Simulation summary

We ran HSE on an N dangling bond (backed by three Ga) near the interface of Si3N4 on the polar faces of GaN (1.0 Å into the GaN from interface 2, the N face, (000-1), of GaN against Si3N4, total charge 0, reaction: among the atoms of N• + H2, a step that breaks N-Si and forms N-H and Si-N) (remark: one path at one site in one model; a more direct path may be much lower; the dangling bond's spin starts on another atom; not checked against measurements) and found that its energy of the transition state relative to the neutral dangling bond alone and H2 in the gas is 0.63 eV.

When a Ge-centred dangling bond with Si₂Ge back-bonds near the SiO2/Si0.75Ge0.25(001) interface with Si0.75Ge0.25 at its own relaxed lattice constant (1.4 Å into the Si0.75Ge0.25 from interface 1, total charge 0, reaction: Ge• + H2 → Ge-H + H) is calculated with RPBE (remark: one path at one site in one model; the released atom ends up bonded, not free; the same calculation in HSE06 missed its lab check), the energy of the transition state relative to the neutral dangling bond alone and H2 in the gas is 2.03 eV, the energy of the final state relative to the neutral dangling bond alone and H2 in the gas is 1.08 eV and the reaction energy from separated reactants to separated products is 1.81 eV.

We ran r²SCAN on a Si dangling bond (backed by two C and one N) near the interface of nitrided SiO2 on 4H-SiC(11-20) (0.6 Å into the 4H-SiC from interface 1, total charge 0, reaction: Si• + H2 → Si-H + H) (remark: one path at one site in one model; a doubtful saddle; no saddle lies above both ends; the same calculation in HSE06 missed its lab check) and found that its energy of the transition state relative to the neutral dangling bond alone and H2 in the gas is 0.70 eV.

When a Si dangling bond (three Si back bonds) near the interface of HfO2/SiO2/Si(001) (0.6 Å into the Si from interface 4, the lower (001) face of Si against SiO2, total charge 0, reaction: Si• + H2 → Si-H + H) is calculated with r²SCAN (remark: one path at one site in one model; the released atom ends up bonded, not free; an end point may not be fully relaxed; more than one step, with one saddle converged; the same calculation in HSE06 missed its lab check), the energy of the transition state relative to the neutral dangling bond alone and H2 in the gas is 1.28 eV.

We ran RPBE on a Ge dangling bond, two Ge and one Si backbonds, near the SiO2/Si0.25Ge0.75(001) interface with relaxed Si0.25Ge0.75 (0.5 Å into the Si0.25Ge0.75 from interface 2, total charge 0, reaction: Ge• + H2 → Ge-H + H) (remark: one path at one site in one model; the released atom ends up bonded, not free; the same calculation in HSE06 missed its lab check) and found that its energy of the transition state relative to the neutral dangling bond alone and H2 in the gas is 1.16 eV, its energy of the final state relative to the neutral dangling bond alone and H2 in the gas is 0.41 eV and its reaction energy from separated reactants to separated products is 1.52 eV.

When an N dangling bond (backed by two Ga and one Al) near the interface of Si3N4 on the polar faces of Al0.25Ga0.75N (0.8 Å into the Al0.25Ga0.75N from interface 2, the N face, (000-1), of Al0.25Ga0.75N against Si3N4, total charge 0, reaction: N• + H2 → N-H + H) is calculated with r²SCAN (remark: one path at one site in one model; the released atom ends up bonded, not free; more than one step, with one saddle converged; not checked against measurements), the energy of the transition state relative to the neutral dangling bond alone and H2 in the gas is 0.46 eV.

We ran HSE on an N dangling bond (backed by two Si) near the interface of Si3N4 on Si(001) (3.1 Å into the amorphous Si3N4 from interface 1, total charge 0, reaction: N• + H2 → N-H + H) (remark: one path at one site in one model; not checked against measurements) and found that its energy of the transition state relative to the neutral dangling bond alone and H2 in the gas is 0.53 eV and its reaction energy from separated reactants to separated products is -0.31 eV.

When Si dangling bond back-bonded to two Si and one O near the HfO2/Si(001) interface (0.4 Å into the Si from interface 1, the upper (001) face of Si against HfO2, total charge 0, reaction: Si• + H2 → Si-H + H) is calculated with HSE (remark: one path at one site in one model; the released atom ends up bonded, not free; an end point may not be fully relaxed; more than one step, with one saddle converged; this method missed its lab check), the energy of the transition state relative to the neutral dangling bond alone and H2 in the gas is 1.00 eV.

We ran HISS on an As dangling bond (backed by two Ga and one As) near the interface of Al2O3 on As-terminated GaAs(001) (1.2 Å into the GaAs from interface 1, the upper As-terminated (001) face of GaAs against Al2O3, total charge 0, reaction: As• + H2 → As-H + H) (remark: one path at one site in one model; the dangling bond's spin starts on another atom; a route with other bond changes is lower; the released atom ends up bonded, not free; not checked against measurements) and found that its energy of the transition state relative to the neutral dangling bond alone and H2 in the gas is 0.48 eV.

When an N dangling bond (backed by three Ga) near the interface of HfO2 on GaN(0001) (1.1 Å into the GaN from interface 2, the N face, (000-1), of GaN against HfO2, total charge 0, reaction: N• + H2 → N-H + H) is calculated with HISS (remark: one path at one site in one model; the released atom ends up bonded, not free; may include a change elsewhere in the stack; not checked against measurements), the energy of the transition state relative to the neutral dangling bond alone and H2 in the gas is 0.81 eV, the energy of the final state relative to the neutral dangling bond alone and H2 in the gas is -0.73 eV and the reaction energy from separated reactants to separated products is -0.11 eV.

When a carbon dangling bond back-bonded to three silicon atoms near the interface of Al2O3 with the (0001) face of 4H-SiC (1.0 Å into the 4H-SiC from interface 2, the C face, (000-1), of 4H-SiC against Al2O3, total charge 0, reaction: among the atoms of C• + H2, a step that breaks C-H and Al-H and forms C-H, Al-H and Al-H) is calculated with r²SCAN (remark: one path at one site in one model; a more direct path may be much lower; an end point may not be fully relaxed; more than one step, with one saddle converged; the same calculation in HSE06 missed its lab check), the energy of the transition state relative to the neutral dangling bond alone and H2 in the gas is 1.64 eV.

When an Al3≡N• dangling bond near the Al2O3/Al0.25Ga0.75N(0001) interface (1.1 Å into the Al0.25Ga0.75N from interface 2, the N face, (000-1), of Al0.25Ga0.75N against Al2O3, total charge 0, reaction: N• + H2 → N-H + H) is calculated with RPBE (remark: one path at one site in one model; the H2 is bound to the site; the released atom ends up bonded, not free; a doubtful saddle; no saddle lies above both ends; not checked against measurements), the energy of the transition state relative to the neutral dangling bond alone and H2 in the gas is 0.86 eV.

We ran LC-ωPBE on a threefold-coordinated In atom (two As neighbors, one O neighbor, one dangling bond) near the Al2O3/In-terminated InAs(001) interface (0.7 Å into the InAs from interface 2, the lower cation-terminated (001) face of InAs against Al2O3, total charge 0, reaction: In• + H2 → In-H + H) (remark: one path at one site in one model; the released atom ends up bonded, not free; not checked against measurements) and found that its energy of the transition state relative to the neutral dangling bond alone and H2 in the gas is 2.01 eV, its energy of the final state relative to the neutral dangling bond alone and H2 in the gas is 1.91 eV and its reaction energy from separated reactants to separated products is 1.73 eV.

We ran LC-ωPBE on an Ga3≡N• dangling bond near the Al2SiO5/GaN(0001) interface (1.1 Å into the GaN from interface 2, the N face, (000-1), of GaN against Al2SiO5, total charge 0, reaction: N• + H2 → N-H + H) (remark: one path at one site in one model; the released atom ends up bonded, not free; a doubtful saddle; no saddle lies above both ends; not checked against measurements) and found that its energy of the transition state relative to the neutral dangling bond alone and H2 in the gas is 0.75 eV.

When a Ge dangling bond (backed by two Ge and one O) near the interface of Al2O3 on Ge(001) (0.3 Å into the Ge from interface 2, the lower (001) face of Ge against Al2O3, total charge 0, reaction: Ge• + H2 → Ge-H + H) is calculated with RPBE (remark: one path at one site in one model; the released atom ends up bonded, not free; an end point may not be fully relaxed; more than one step, with one saddle converged; not checked against measurements), the energy of the transition state relative to the neutral dangling bond alone and H2 in the gas is 1.71 eV.

When Ge dangling bond back-bonded to two Ge and one O near the HfO2/Ge(001) interface (0.4 Å into the Ge from interface 2, the lower (001) face of Ge against HfO2, total charge 0, reaction: Ge• + H2 → Ge-H + H) is calculated with r2SCAN+rVV10 (remark: one path at one site in one model; the released atom ends up bonded, not free; more than one step, with one saddle converged; not checked against measurements), the energy of the transition state relative to the neutral dangling bond alone and H2 in the gas is 0.69 eV.

When a Ge dangling bond (backed by three Ge) near the interface of GeO2 on Ge(001) (1.5 Å into the Ge from interface 2, total charge 0, reaction: Ge• + H2 → Ge-H + H) is calculated with LC-ωPBE (remark: one path at one site in one model; the released atom ends up bonded, not free; not checked against measurements), the energy of the transition state relative to the neutral dangling bond alone and H2 in the gas is 1.35 eV, the energy of the final state relative to the neutral dangling bond alone and H2 in the gas is 1.00 eV and the reaction energy from separated reactants to separated products is 1.22 eV.

When an N dangling bond (backed by three Ga) near the interface of SiO2 on the polar faces of GaN (0.8 Å into the GaN from interface 2, the N face, (000-1), of GaN against SiO2, total charge 0, reaction: N• + H2 → N-H + H) is calculated with HISS (remark: one path at one site in one model; not checked against measurements), the energy of the transition state relative to the neutral dangling bond alone and H2 in the gas is 0.71 eV, the energy of the final state relative to the neutral dangling bond alone and H2 in the gas is -0.14 eV and the reaction energy from separated reactants to separated products is -0.42 eV.

When a Ga dangling bond with two As and one O back-bond near the Al2O3/cation-terminated In0.5Ga0.5As(001) interface (0.5 Å into the In0.5Ga0.5As from interface 2, the lower cation-terminated (001) face of In0.5Ga0.5As against Al2O3, total charge 0, reaction: Ga• + H2 → Ga-H + H) is calculated with HSE (remark: one path at one site in one model; the released atom ends up bonded, not free; not checked against measurements), the energy of the transition state relative to the neutral dangling bond alone and H2 in the gas is 1.13 eV, the energy of the final state relative to the neutral dangling bond alone and H2 in the gas is 1.05 eV and the reaction energy from separated reactants to separated products is 1.54 eV.